Computed values

Rb2GeOSe2 (space group C2/m, monoclinic) by r²SCAN+rVV10 -> me* 0.39 m_0
YV6Sn6 intermetallic (space group P6/mmm, hexagonal) by r²SCAN -> average net Bader charge per Y atom 1.54 e, average net Bader charge per V atom 0.52 e, average net Bader charge per Sn atom -0.77 e
yttrium rhodium telluride (Y2RhTe) (space group R3m, rhombohedral) by r²SCAN+rVV10 -> bare conduction-electron plasma energy Ep 3.24 eV, lowest principal unscreened plasma frequency 3.04 eV, lowest volume plasmon energy Ep 13.86 eV, interband threshold energy Eib 0.64 eV, solar-weighted absorptance of an optically thick sample 58 %, luminous transmittance of a 10 nm thick film 35 %
rubidium copper bromide (RbCuBr6) (space group P-1, triclinic) by r²SCAN+rVV10 -> energy separation between the two highest valence bands 0.12 eV
Sr2Rh5B4 (space group Fmmm) by r²SCAN -> elastic shear modulus 86.6 GPa, Young's modulus E 220 GPa, Poisson ratio 0.27, calculated density 7.76 g/cc, bulk modulus B 160 GPa, universal elastic anisotropy index 0.23
C2H7O8PSr (space group P21/c, monoclinic) by r²SCAN+rVV10 -> elastic shear modulus 23.0 GPa, Young's modulus E 58.7 GPa, Poisson ratio 0.28, calculated density 2.60 g/cc, bulk modulus B 41.6 GPa, universal elastic anisotropy index 1.1
La4AsN2Te2 (space group C2/m, monoclinic) by r²SCAN+rVV10 -> formation energy from the elements -1.74 eV/atom
CuMn7(PO4)12 (space group P1, triclinic) by r²SCAN+U -> mean atomic volume 11.4 Å3/atom
YCd4O(BO3)3 (space group Cm, monoclinic) by r²SCAN shifted to the HSE06 gap -> refractive index at 589 nm at 12° to the c axis 1.83, nb(589 nm) 1.86, refractive index for 589 nm light polarised at an angle of 22° to the a-axis 1.89
Ba4Ga4Al intermetallic (space group P42/n, tetragonal) by r²SCAN -> Ba 5p orbital occupancy per atom 6.0, barium 5p band centre (filled states only, Fermi level at zero) -14.31 eV, Ga 4s orbital occupancy per atom 1.3, gallium 4s band centre (filled states only, Fermi level at zero) -5.62 eV, Ga 4p orbital occupancy per atom 2.6, gallium 4p band centre (filled states only, Fermi level at zero) -2.01 eV
FeZr2F11 (space group Ibam) by r²SCAN+U -> NN Fe–F separation 1.89 Å, NN Zr–F separation 1.96 Å
lead platinum plutonium oxide (PbPtPuO6) (space group P-31c, trigonal) by r²SCAN -> me* 11.00 m_0
hafnium iron silicide (Hf3FeSi3) (space group C2/m, monoclinic) by r²SCAN -> DOS(EF) 0.41 per eV per atom
SrPdAu (space group Imma) by r²SCAN -> absorptive part of the interband relative permittivity at 0.5 eV 30, absorptive part of the interband relative permittivity at 0.75 eV 48, absorptive part of the interband relative permittivity at 1 eV 46, absorptive part of the interband relative permittivity at 1.25 eV 31, absorptive part of the interband relative permittivity at 1.5 eV 24, absorptive part of the interband relative permittivity at 2 eV 18
Ba6As3Br2Cl (space group P-3m1, trigonal) by r²SCAN+rVV10 -> Br 4p orbital occupancy per atom 5.8, centroid of the occupied Br 4p PDOS (E_VBM = 0) -4.19 eV, Cl 3p orbital occupancy per atom 5.8, centroid of the occupied Cl 3p PDOS (E_VBM = 0) -4.62 eV
CrPO4 (space group P-1, triclinic) by r²SCAN+U -> me* 7.70 m_0
strontium chromium oxide (Sr9Cr5O18) (space group Cmc21, orthorhombic) by r²SCAN+U shifted to the HSE06 gap -> static refractive index n(0) 2.01, high-frequency dielectric constant 4.03, refractive index at a wavelength of 589 nm 2.11, long-wavelength birefringence 0.017, optical anisotropy Δn (589 nm) 0.034, absorption threshold for vertical transitions at α = 1 μm⁻¹ 2.19 eV
sodium thallium uranium chloride (NaTl2UCl6) (space group C2/m, monoclinic) by HSE06 -> calculated lowest direct bandgap 2.12 eV
CuMoTeO6 (space group P-421m, tetragonal) by r²SCAN+rVV10 shifted to the HSE06 gap -> absorption threshold for vertical transitions at α = 1 μm⁻¹ 2.87 eV, calculated optical absorption onset relative to Eg 0.04 eV, absorption threshold for vertical transitions at α = 10 μm⁻¹ 2.90 eV, coefficient of direct absorption for 589 nm light 0.00 per μm, theoretical maximum power conversion efficiency of a 0.5 μm thick solar cell from direct absorption 6.1 %
Rb2SCl4 (space group I4/mmm, tetragonal) by r²SCAN + SOC -> spin-orbit-induced spin splitting in the valence band 0.00 meV, coefficient α of the SOC-induced valence-band spin splitting 0.00 eV Å, spin-splitting energy ΔE (CB) 0.00 meV, CB spin-splitting coefficient α 0.00 eV Å
nickel iridium boride (Ni3Ir2B2) (space group C2/m, monoclinic) by r²SCAN -> CIELAB lightness 79, redness (a*) 2, colour coordinate b* 7, CIELAB chroma C* 7
cesium lithium samarium bromide (Cs2LiSmBr6) (space group Fm-3m, cubic) by r²SCAN+rVV10 -> mean atomic volume 33.7 Å3/atom
nickel tin germanide (Ni12SnGe3) (space group P4/mmm, tetragonal) by r²SCAN -> 11 component of the elastic stiffness tensor in Voigt notation 302 GPa, 12 component of the elastic stiffness tensor in Voigt notation 157 GPa, 13 component of the elastic stiffness tensor in Voigt notation 161 GPa, 33 component of the elastic stiffness tensor in Voigt notation 300 GPa, 44 component of the elastic stiffness tensor in Voigt notation 116 GPa, 66 component of the elastic stiffness tensor in Voigt notation 115 GPa
ScSn intermetallic (space group Pnma, orthorhombic) by r²SCAN -> absorptive part of the interband relative permittivity at 3 eV 15, absorptive part of the interband relative permittivity at 5 eV 12
antiperovskite Sc3InC by r²SCAN -> mean atomic volume 18.8 Å3/atom
Se2IBr (space group C2/c, monoclinic) by r²SCAN+rVV10 shifted to the HSE06 gap -> refractive index at 589 nm at 45° to the c axis 2.34, nb(589 nm) 2.29, refractive index for 589 nm light polarised at an angle of 43° to the a-axis 6.37
MgPdAu6 (space group Fmmm) by r²SCAN -> absorptive part ε2 of the interband dielectric function averaged from 800 to 2500 nm 21
TlPdIO6 (space group P312) by r²SCAN shifted to the HSE06 gap -> static refractive index n(0) 2.30, high-frequency dielectric constant 5.28, refractive index at a wavelength of 589 nm 2.52, long-wavelength birefringence 0.169, optical anisotropy Δn (589 nm) 0.200, absorption threshold for vertical transitions at α = 1 μm⁻¹ 2.68 eV
C14H12N2NiO2 (space group P21/c, monoclinic) by r²SCAN+rVV10 -> electron DOS mass mde 3.2 m_0, electron effective density of states (Nc) at 300 K 1.4e+20 cm⁻³, ΔE to next CB 0.06 eV, hole eff. mass 41 m_0, density of states effective mass of holes 14 m_0, NV (300 K) 1.3e+21 cm⁻³
AmTiSiO5 (space group Cc, monoclinic) by r²SCAN+U -> electric field gradient Vzz at Ti -5.65 ×10²¹ V/m², EFG asymmetry parameter η at the Ti site 0.37, absolute value of eQV_zz/h at the titanium nucleus 33.8 MHz, highest Ti NQR frequency 7.13 MHz, electric field gradient Vzz at Si 0.94 ×10²¹ V/m², EFG asymmetry parameter η at the Si site 0.85
FrCuNpTe3 (space group Cmcm) by r²SCAN+rVV10 -> electron effective mass along c 1.4 m_0
ZrTiBi (space group Cmcm) by r²SCAN -> DOS(EF) 0.52 per eV per atom